crystal  space group  system  observed  method  remark  result
ordered Ga0.75Al0.25P  #38  Ge-on-P substitution (next to 4 Ga), 1 in 16  -  PBE  -  substitutional energy 1.6 eV
Zr3CN2  #164  neutral N-on-C antisite, 36-atom cell  -  PBEsol  -  D(E) averaged from about 0.4 eV below to about 0.4 eV above EF 0.276 states/eV per atom
InGaZnO4  R3m  (11-20) surface, 8.2 Å film  -  r²SCAN  -  mean distance to the closest neighbouring atom 1.940 Å; film thickness (nucleus to nucleus) 6.809 Å; separation of the closest pair of atoms 1.841 Å
ordered GeTe0.5Se0.5  -  2D sheet  -  r²SCAN  -  valence band maximum below the vacuum level 4.5 eV
Co6TiSi5Ge  #187  -  -  LDA (VWN)  -  D(E) averaged from about 0.4 eV below to about 0.4 eV above EF 0.676 states/eV per atom
GeSi5  P-3m1  As substituting for Ge, 1 in 8  -  LDA  doubtful: it includes the strain energy of another functional's geometry  substitutional energy 0.4 eV
alpha-lithium aluminum oxide  #166  -  -  HSE06@PBE  -  calculated widest gap in the density of states around EF 8.337 eV; calculated E_LUMO − E_HOMO 8.337 eV
PtCo3Si4  #146  Ni-on-Si substitution (next to 6 Co, 1 Pt and 6 Si), 12.5% Ni  -  PBEsol  -  D(E) averaged from about 0.4 eV below to about 0.4 eV above EF 0.572 states/eV per atom; spin polarization near EF -10.77 %; net μ_spin per cell 0.924 μ_B; maximum spin magnetic moment on a single atom 0.155 μ_B
Ir2TaZrSi2  #31  neutral Zr-on-Si antisite (next to 4 Ir, 2 Ta and 3 Zr), 24-atom cell  -  PBEsol  -  D(E) averaged from about 0.4 eV below to about 0.4 eV above EF 0.531 states/eV per atom
wurtzite aluminum nitride  -  neutral interstitial H atom, 36-atom cell  -  revPBE  -  net μ_spin per cell 1 μ_B; maximum spin magnetic moment on a single atom 0.491 μ_B
zinc blende gallium(III) phosphide(110) surface  -  3.8 Å film  surface energy 1.5 J/m² (single crystal, (110) face, indentation bend fracture)  PBEsol  -  surface energy γ 0.7 J/m2
Al6YLa(11-20) surface  #187  16.1 Å film  -  r²SCAN  doubtful: it includes the strain energy of another functional's geometry  surface energy γ 1.2 J/m2
arsenic nitride  #36  2D sheet, 2 layers  -  HSE06@PBE  -  electron affinity χ 3.1 eV
In2AgKSe4  #82  -  -  PBE  -  formation energy -0.6 eV/atom
GaScO3  C2/m  -  -  LDA  doubtful: it includes the strain energy of another functional's geometry  formation energy -3.1 eV/atom
ScInCu2O4  #10  -  -  PBEsol  -  lattice parameter a 5.648 Å; unit-cell parameter b 3.248 Å; cell parameter along the c axis 5.997 Å
HfOTe(11-20) surface  #156  8.8 Å film  -  PBEsol  -  electron affinity χ 4.5 eV
HgPdRbCsI6  #119  -  -  PET-OMat-S (machine-learned potential)  doubtful: the cell and its end members may not have kept one structure  mixing energy relative to Cs2PdHgI6 and Rb2PdHgI6 in the I4/mmm structure 0.283 meV/atom
ordered Ge0.75Si0.25O2  #12  Al-on-Ge substitution (site 1 of 2), 1 in 9  -  PBE  doubtful: it includes the strain energy of another functional's geometry  substitutional energy -2.8 eV
Bi2SeS2  Pm  sheet, 1 layer  -  PBEsol+D3(BJ)  -  CBM effective mass 0.14 m₀
SrMg2CO  -  (11-20) film, about 8 Å thick (on the ordered crystal's own axes)  -  PBE+rVV10L  -  calculated E_gap 0.0 eV
1T-titanium diselenide  -  2D sheet, 2 layers  -  LDA (VWN)  -  D(E) averaged from about 0.2 eV below to about 0.2 eV above EF 0.310 states/eV per atom
α-stannous oxide  -  2D sheet, 1 layer  SnO (P4/nmm): ionisation energy 4.65 eV (film, p-type, measured in air, photoelectron spectroscopy in air)  optB88-vdW  -  valence band maximum below the vacuum level 5.4 eV
PbSb2Te4  R-3m  P substituting for Te (3-fold site), 1 in 16  -  SevenNet-0 (machine-learned potential)  doubtful: it includes the strain energy of another functional's geometry  substitutional energy 0.9 eV